Computed values

When GdGa3O6 in C2/m is calculated with PBE, the Gd-site bond length averaged over the 4 nearest neighbours is 2.283 angstrom.

When trigonal AlBNP in P3m1, #156 (ε_biax = -1% in the (0001) plane) is calculated with LDA (remark: without LO-TO splitting), the highest optical phonon frequency at Γ is 877 cm-1.